Computed values

compound & symmetry & system & method & remark & result \\
\hline
otherwise H-covered 4H-SiC(0001) & - & reaction CH3* + H* → CH2* + H2(g) (elimination from an adsorbed fragment; the group's H leaves with the other site's H, and its C atom bonds to that site) at two neighbouring top atoms (Si-CH3 and Si-H), 0.98 nm² cell & HSE06-D3(BJ)//r2SCAN+rVV10 & its k-points omit Γ, so the gap may be too wide & calculated E$_{LUMO}$ − E$_{HOMO}$ of the thin slab before the step (surface states counted) 3.76 eV; E$_{HOMO}$ (slab, vs. vacuum, before reaction) -6.37 eV; vacuum-aligned lowest empty level of the slab before the surface reaction -2.62 eV; calculated thin-slab band gap including surface states at the transition state 3.15 eV; calculated energy gap of the reacted thin slab including surface states once any gaseous product has left 3.65 eV; highest occupied level of the slab relative to the vacuum level after the reaction and removal of any gaseous product -6.31 eV \\
*Al(N(CH$_{3}$)$_{2}$)(acac) → *Al(acac) + *N(CH$_{3}$)$_{2}$ over NiAl(110) (Al/Ni termination, acac = acetylacetonate) & - & acac: acetylacetonate & rev-vdW-DF2 & this method missed its lab check & reaction barrier measured from the adsorbed reactant 1.20 eV \\
atomic H adsorbed on Al/Ir-terminated IrAl(110) precovered with 3.9 Al per nm² & - & slab area 1.02 × 10⁻¹⁴ cm² per cell & optB88-vdW//rev-vdW-DF2 & the same calculation in rev-vdW-DF2 missed its lab check on clean surfaces & formation energy with H$_{2}$(g) as the reference state -0.64 eV; change in adsorption energy relative to the clean surface (positive = weaker binding) -0.06 eV \\
C14 YOs2 & P63/mmc & r2SCAN structure & PBEsol + Boltzmann transport with a constant mean free path & not checked against measurements & relative resistivity change in a transverse magnetic field (orbital effect, averaged over three axes, B times mean free path of 100 T nm) 1.6 %; relative resistivity change in a transverse magnetic field (orbital effect, averaged over three axes, B times mean free path of 1000 T nm) 48 %; three-axis-averaged longitudinal orbital magnetoresistance at Bλ = 100 T·nm 0.59 %; three-axis-averaged longitudinal orbital magnetoresistance at Bλ = 1000 T·nm 13 % \\
HfCp(NMe2)3 adsorbed on bare Cu(111) & - & undissociated, 0.67 molecules/nm² & rev-vdW-DF2 & - & minimum N-Cu distance between adsorbate N and surface Cu 2.24 Å \\
gaseous MoBr2(CO)3⁻ & - & doublet, anion of: dibromotricarbonylmolybdenum & ωB97X-D3(BJ) & - & largest Br–Mo–C bond angle 176 deg; minimum bond angle θ(C–Mo–C) 81 deg; maximum bond angle θ(C-Mo-C) 92 deg \\
a-In–Ga–Zn–O with cation ratio In:Ga:Zn = 2:1:1 & - & O atom (bonded to 3 In; 3.97 Å from the defect) at an O vacancy holding one H (charge -1; as H on metal; the missing O was bonded to 1 In, 1 Ga and 2 Zn; nearest metals In at 1.8 Å, Zn at 2.0 Å, Zn at 2.3 Å, Ga at 2.7 Å and Ga at 3.5 Å) & HSE06 on r2SCAN geometries & such values missed their lab check; a learned potential made the glass; it may ionize in a larger cell; metals trap two of the electrons, and in HSE06 such forms are almost never as stable as charge +1 & C_Q (e²qQ/h) of ¹⁷O 5.16 MHz \\
bond-breaking step that turns adsorbed AlH$_{2}$(CH$_{3}$) into adsorbed AlH(CH$_{3}$) plus hydrogen adatom on Al/Co-terminated CoAl(110) & - & - & rev-vdW-DF2 & this method missed its lab check & reaction barrier measured from the adsorbed reactant 0.01 eV; E$_{TS}$ relative to the gas-phase reactant -3.69 eV \\
RuAl & Pm-3m & Co on the Al site & r2SCAN + defect scattering theory & not checked against measurements; it's magnetic in only some functionals & residual resistivity increase per at.% of defects, dilute limit 6.48 μΩ cm per at.% \\
amorphous InGaZnO4 of low density (4.75 g/cm³) & - & O atom (bonded to 2 In and 1 Zn at 1.90 to 2.09 Å), defect-free, quenched sample 8 & HSE06 on r2SCAN geometries & such values missed their lab check; a learned potential made the glass & C_Q (e²qQ/h) of ¹⁷O 4.83 MHz \\
single layer of 2H-WSe$_{2}$ in vacuum with two adjacent selenium atoms missing from the same plane & - & - & HSE06 hybrid DFT & such sites, shapes and spins missed their lab check & net magnetic moment from spin at q = 0 0.0 μB; net magnetic moment from spin at q = -1 1 μB; net magnetic moment from spin at q = -2 0.0 μB \\
hydroxylated tetragonal SrTiO3(001), SrO-ended, with 3.3 OH that bridge two Sr and 3.3 lattice OH per nm² & - & etch step HF(g) → F (on 2 Sr) + H (on 1 OH) (HF splitting its H-F bond, starting over Sr and O), 1.21 nm² cell & r2SCAN+rVV10 & not checked against measurements; no saddle was found; the surface is metastable, as it has a lower form & activation barrier from the start of the path 0.00 eV \\
the gas-phase ion-pair formation e⁻ + AcOnBu → CH3CH2CH2CHOC(O)CH3⁺ + H⁻ + e⁻ & - & parent molecule: butyl acetate & r2SCAN-D4//ωB97X-D3(BJ) & not checked against measurements & 0 K thermochemical limit for the reaction 9.79 eV \\
Mo(110) with half a monolayer of O adsorbed at three-fold hollows in a (2×1) pattern & - & Si atom (in F3Si; bonded to 3 F, and to O of the surface) of reacted SiF4 (split into F3Si (on O) and F (on Mo)), adsorption density 0.89 nm⁻² & r2SCAN ΔSCF on r2SCAN+rVV10 geometries & its lab check passed, but had no case like this; other products may be lower & silicon 2p3/2 electron binding energy below the Fermi level after calibration against a single experimental peak 104.10 eV \\
SiHCH$_{2}$CHCH$_{2}$ adsorbed on Si-terminated MnP-type RhSi(011) (axes b < a < c) & - & - & r2SCAN+rVV10//rev-vdW-DF2 & the same calculation in rev-vdW-DF2 missed its lab check & ΔE$_{f}$ (vs. CH$_{4}$(g), SiH$_{4}$(g), H$_{2}$(g)) 1.43 eV \\
gas-phase reaction [ZnH(OH)]2 → 2 ZnH(OH) & - & - & a collision-limit estimate on ωB97M-V//PBE0-D3(BJ) & not checked against measurements & log10 of an upper bound on the high-pressure rate constant in s⁻¹ at 200 °C 0.8; log10 of an upper bound on the high-pressure rate constant in s⁻¹ at 300 °C 3.7; log10 of an upper bound on the high-pressure rate constant in s⁻¹ at 400 °C 5.7 \\
Sc + I system (two neutral atoms in free space) & - & state: lowest found, energy reference: free atoms & scalar-relativistic LDA & not checked against measurements & interaction energy ΔE$_{int}$ at 0.25 Å 11278.7 eV; interaction energy ΔE$_{int}$ at 0.3 Å 7285.1 eV; interaction energy ΔE$_{int}$ at 0.35 Å 4916.3 eV; interaction energy ΔE$_{int}$ at 0.4 Å 3453.3 eV; interaction energy ΔE$_{int}$ at 0.45 Å 2512.4 eV; interaction energy ΔE$_{int}$ at 0.5 Å 1871.8 eV \\
dissociation of adsorbed BHCl$_{2}$ into adsorbed BHCl and Cl on Ru(0001) & - & - & harmonic transition-state theory on rev-vdW-DF2 & this method missed its lab check on barriers & log10 of the forward rate coefficient in s⁻¹ at 200 °C 12.0; log10 of the forward rate coefficient in s⁻¹ at 300 °C 12.2; log10 of the forward rate coefficient in s⁻¹ at 400 °C 12.3; log10 of the reverse rate coefficient in s⁻¹ per surface site at 300 °C, for unit coverages of the reacting species 5.3; common logarithm of the reaction probability per molecule striking the surface from the gas at 300 °C 0.0 \\
Ga$_{2}$O$_{3}$ with an amorphous structure & - & 72 Ga atoms, defect-free, melt-quenched sample 4 & LAK on r2SCAN geometries & such values missed their lab check; a learned potential made the glass & mean absolute ⁷¹Ga quadrupolar coupling constant C_Q over all sites 16.1 MHz; average absolute nuclear quadrupole coupling constant (C_Q) of ⁷¹Ga for the 34 sites with 4-fold oxygen coordination 16.1 MHz; average absolute nuclear quadrupole coupling constant (C_Q) of ⁷¹Ga for the 33 sites with 5-fold oxygen coordination 16.3 MHz; average absolute nuclear quadrupole coupling constant (C_Q) of ⁷¹Ga for the 5 sites with 6-fold oxygen coordination 15.5 MHz \\
dissociation of NH$_{2}$* into NH* and H* on the Si-terminated (112) surface of tetragonal MoSi$_{2}$ precovered with 16.9 Si/nm² & - & slab area 1.24 × 10⁻¹⁴ cm² per cell & harmonic transition-state theory on rev-vdW-DF2 & this method missed its lab check on clean surfaces' barriers; the surface itself rearranges; the layer rearranges into a lower form than its reference; the layer has a lower arrangement that the search missed; may be too fast, as any rise to the separated fragments isn't counted & log10 of the reverse rate coefficient in s⁻¹ per surface site at 300 °C, for unit coverages of the reacting species -4.4 \\
gaseous Pt(CO)3(PEt3) & - & - & PBE0-D3(BJ) & - & dipole moment μ 5.26 D; highest occupied molecular orbital eigenvalue, ε$_{HOMO}$ -6.14 eV; calculated energy difference between the LUMO and the HOMO 5.71 eV; zero point energy 589.8 kJ/mol; standard-state entropy at 298 K 601 J/(mol K); harmonic wavenumber of the strongest infrared band 2089 cm⁻¹ \\
clean Ru(0001) vs. SiOCH modelled as methylated a-SiO$_{2}$ with 2.8 Si-CH$_{3}$/nm² and 1.4 OH/nm² & - & initial uptake of RuO4 after the inhibitor acetylacetone (enol) (100 Pa; a full layer wherever it stays), partial pressure of the precursor: 10 Pa & transition-state theory on r2SCAN+rVV10 (no better than guessing on published processes) & this method missed its lab check on sticking probabilities; first steps on ideal surfaces, not a film's selectivity; one patch of a glass that a learned potential made; the slab may have a lower form; this approach missed its lab check on selectivity; uptake on Ru(0001) may be too high; uptake on SiOCH may be too low & log10[uptake rate on Ru(0001) / uptake rate on SiOCH] at 150 °C 13.2; log10[uptake rate on Ru(0001) / uptake rate on SiOCH] at 250 °C 11.5; log10[uptake rate on Ru(0001) / uptake rate on SiOCH] at 350 °C 10.2 \\
PdBi & Cmc21 & r2SCAN structure, axes b < a < c & r2SCAN + Boltzmann transport with a constant mean free path & this method missed its lab check; the bands' parts of the mean Hall coefficient nearly cancel, so unequal scattering could change even its sign & apparent charge-carrier density from the modulus of the mean Hall constant at 295 K 5.58 ×10²² cm⁻³; Hall mobility at 295 K normalized to a 1 nm mean free path 0.757 cm2/V·s \\
Si & - & Ta at a substitutional site, charge 0, spin 1/2, about D2d symmetry, nucleus: Si with 4 Si at 2.35 to 2.36 Å, 7.71 Å from the atom with the most spin, mean of 8 alike & PBEsol on HSE06 geometries & the isotropic part lacks core polarization & isotropic hyperfine constant a(²⁹Si) -2.87 MHz; ²⁹Si anisotropic HFCC A$_{aniso}$ (A∥ = A$_{iso}$ + 2A_aniso) 0.10 MHz \\
VBr$_{2}$⁺ + Br dissociation pathway of isolated VBr$_{3}$⁺ & - & - & ωB97M-V//ωB97X-D3(BJ) & not checked against measurements; unsure, as CCSD(T) disagrees & dissociation energy at 0 K 2.46 eV \\
antipolar Pbca phase of Hf$_{0.5}$Zr$_{0.5}$O$_{2}$ with Gd substituted on 6.25% of the cation sites and 1.56% of the O sites vacant for charge compensation & - & coherent with the (001) plane of the polar phase at +3% biaxial strain, in its own most stable orientation, one SQS supercell (Hf$_{15}$Zr$_{15}$Gd$_{2}$O$_{63}$) & r2SCAN+rVV10 & not checked against measurements & energy difference from the polar Pca2_1 film, E − E$_{film}$(Pca2_1) -26.3 meV per formula unit \\
benzaldehyde adsorbed on α-cristobalite SiO2(101) with 4.9 single silanols per nm² & - & undissociated, 0.61 molecules/nm² & rev-vdW-DF2//r2SCAN+rVV10 & the same calculation in r2SCAN+rVV10 missed its lab check & E$_{ads}$ (negative for stable adsorption) -0.81 eV \\
W(OH) + O⁻ channel of DEA to gaseous WO(OH) & - & - & r2SCAN-D4//ωB97X-D3(BJ) & not checked against measurements; a ground state's spin is unsure & 0 K thermochemical limit for the reaction 6.66 eV \\
the aqueous cleavage of the Si-N bond of Si(NHSiH3)3-NH2 (a cluster model of silicon nitride) by HCl & - & 3 further explicit waters, etchant at 1 mol/L, its parts already together, associative path & PBE0-D3(BJ)/SMD//B3LYP-D4 & this method missed its lab check & free energy of the pre-reaction complex with respect to the isolated reactants at 25 °C -37.2 kJ/mol; Gibbs free energy change at 25 °C from the separated reactants to transition state 1 (Si-Cl bond-forming step) 16.7 kJ/mol; free energy of the adduct intermediate relative to the isolated reactants at 25 °C 1.5 kJ/mol; G(TS2) − G(separated reactants) for the Si–N bond-breaking step at 25 °C 27.6 kJ/mol; Gibbs free energy change from the separated reactants to the product complex at 25 °C -1.0 kJ/mol \\
amorphous Si3N4 with 4.3 NH2 and 4.3 NH per nm² & - & reaction N-H* + MoO2Cl2 → N-MoO2Cl* + HCl at a full inhibitor layer of butanoic acid (bound by nPrCOOH + NH2* → C4H7O2* + NH3; 4.3 per nm²), 1.16 nm² cell, gas at 10 Pa & transition-state theory on r2SCAN+rVV10 & not checked against measurements; its edge-sharing tetrahedra may be unusually reactive; one patch of a glass that a learned potential made; the slab has a lower form; with estimated vibrations & 400 °C desorption rate constant of the gaseous product, as log10(k/s⁻¹) 11.6; log10 of the reactive sticking probability at 400 °C -8.2 \\
Ni + Rh system (two neutral atoms in free space) & - & state: lowest found, energy reference: free atoms & scalar-relativistic CCSD(T) & not checked against measurements; less sure, as one determinant describes the pair poorly & interaction energy ΔE$_{int}$ at 1.8 Å -0.594 eV \\
LaZnSn & P6$_{3}$/mmc & r2SCAN-relaxed structure & r2SCAN + SOC + Boltzmann transport with a constant mean free path & the same calculation in r2SCAN missed its lab check; the mean Hall coefficient's sign depends on the scattering that is assumed & ordinary low-field Hall coefficient R$_{H}$ for B ∥ a at 295 K (negative for electrons) -32.9 ×10⁻¹⁰ m³/C; ordinary Hall resistivity per unit field ρ$_{H}$/B at 295 K for weak B along c (negative for electron-like conduction) -11.1 ×10⁻¹⁰ m³/C; ordinary Hall coefficient R$_{0}$ in the weak-field limit at 295 K, averaged over directions (negative for electron-like carriers) -25.6 ×10⁻¹⁰ m³/C \\